DFT results

r²SCAN gives AuAg9In2 in Cmmm (at 12 GPa) a cell parameter a of 5.664 Å, a b of 17.13 Å, a length of lattice vector c of 4.071 Å, a ρ of 11.75 g/cm3, a mean nearest-neighbour distance of 2.825 Å and a shortest In–neighbor distance in the first coordination shell of 2.831 Å. PBE+D3(BJ) predicts that NbMoSe₂S₂ in P3m1, no. 156 (P3m1 ordering, 40% unlike pairs) has a cell parameter a of 3.286 Å, a length of lattice vector c of 12.26 Å, a ρ of 5.953 g/cm3 and a mean nearest-neighbour distance of 2.475 Å. PBE+U gives ScAgCrO4 in Imma a cell parameter a of 6.116 Å, a b of 6.595 Å and a length of lattice vector c of 8.637 Å. PBE predicts that PtNiAl₃ in P3m1, no. 156 ((0001) in-plane biaxial strain of +3%) has a cell parameter a of 4.275 Å, a length of lattice vector c of 5.009 Å, a ρ of 7.009 g/cm3, a mean nearest-neighbour distance of 2.491 Å, a shortest Pt–neighbor distance in the first coordination shell of 2.492 Å and a longest Pt bond length in the first coordination shell of 2.898 Å. PBE+U gives Tl₂Co₂Si₂O₇ in Ama2, no. 40 a cell parameter a of 14.14 Å, a b of 10.23 Å and a length of lattice vector c of 5.332 Å. r²SCAN predicts that ordered PbSe₀.₆Te₀.₄ in C2/m, no. 12 ((0001) in-plane biaxial strain of -2.4%) has a cell parameter a of 7.559 Å, a b of 4.361 Å, a length of lattice vector c of 18.86 Å, a ρ of 8.238 g/cm3, a mean nearest-neighbour distance of 3.121 Å and a shortest Te–neighbor distance in the first coordination shell of 3.217 Å. PBE gives Y₃Fe₁₃Si₂ in P6/mmm, no. 191 a cell parameter a of 5.063 Å and a length of lattice vector c of 11.61 Å. PBEsol predicts that TiGaSb in Fdd2, no. 43 has a cell parameter a of 5.256 Å, a b of 9.204 Å, a length of lattice vector c of 8.901 Å, a ρ of 7.385 g/cm3, a mean nearest-neighbour distance of 2.732 Å and a shortest Ti–neighbor distance in the first coordination shell of 2.721 Å. PBEsol gives Ti₅MoIr₆ in Pm, no. 6 ((010) in-plane biaxial strain of +0.75%) a cell parameter a of 5.448 Å, a b of 4.403 Å, a length of lattice vector c of 7.476 Å, a ρ of 13.91 g/cm3, a mean nearest-neighbour distance of 2.612 Å and a shortest Mo–neighbor distance in the first coordination shell of 2.611 Å. PBEsol gives Mo₄Cr₂CN₅ in P3m1, no. 156 ((0001) in-plane biaxial strain of -1.2%) a cell parameter a of 2.760 Å, a length of lattice vector c of 16.53 Å, a ρ of 8.678 g/cm3, a mean nearest-neighbour distance of 2.092 Å, a shortest Cr–neighbor distance in the first coordination shell of 2.013 Å and a longest Cr bond length in the first coordination shell of 2.041 Å. PBE predicts that BiSbSeTe₂ in Imm2, no. 44 has a cell parameter a of 4.444 Å, a b of 6.288 Å, a length of lattice vector c of 22.48 Å, a ρ of 7.031 g/cm3, a mean nearest-neighbour distance of 3.067 Å and a shortest Sb–neighbor distance in the first coordination shell of 2.930 Å. PBEsol predicts that FeCoPtNi in Pmmm, no. 47 (under uniaxial strain of -1.5% in the [010] direction) has a cell parameter a of 3.608 Å, a b of 3.554 Å, a length of lattice vector c of 3.703 Å, a ρ of 12.89 g/cm3, a mean nearest-neighbour distance of 2.532 Å and a shortest Pt–neighbor distance in the first coordination shell of 2.532 Å.